DFT results

Within r²SCAN molecular dynamics, a recoiling N atom in BN [F-43m] (bonded to 4 B, 184-atom cell at 0 K, kicked along [-0.08 -1 -0.75], 33° from pointing at a bonded neighbour, on a line that passes 0.4 Å from the N atom 2.5 Å ahead, one trajectory after a recoil of 32.6 eV) is found to have a number of surviving B vacancies of 0.00, a number of surviving N vacancies of 1, a number of surviving interstitials, off-site atoms and antisites of 2, a number of same-species replacements of 0.00 and a distance between the initial and final positions of the primary knock-on atom (PKA) of 2.2 Å.